Task: estimate the HSE06 result for H at an interstitial site (H(i)) in ordered In0.125Al0.875N (No. 8) (ordered phase of the alloy).
Answer: shortest H–N bond length, q = +1 1.02 Å and shortest H–Al bond length, q = -1 1.77 Å

Q: What does HSE06 on r2SCAN geometries give for a Ga atom (neighbours O at 1.83, 1.86, 1.87 and 2.16 Å; nearest metal Zn at 2.70 Å; 1.83 Å from the defect) at an O vacancy (charge +1; the missing O was bonded to 1 Ga and 2 Zn; nearest metals Zn at 1.8 Å, Ga at 1.8 Å, Zn at 2.3 Å, Zn at 2.6 Å and Zn at 3.2 Å) in amorphous InGaZnO4 (a-InGaZnO4) (remark: not checked against measurements; a learned potential made the glass; it may ionize in a larger cell; this method's Ga and In couplings were 30 to 70% too small in two measured radicals; the isotropic part lacks core polarization; this form is never the stable one in HSE06)?
A: The ⁶⁹Ga isotropic hyperfine coupling constant is 798 MHz, the principal value of A(⁶⁹Ga) with the smallest magnitude is 760 MHz, the intermediate-magnitude ⁶⁹Ga A-tensor principal component is 762 MHz and the principal ⁶⁹Ga HFCC (largest in magnitude) is 871 MHz.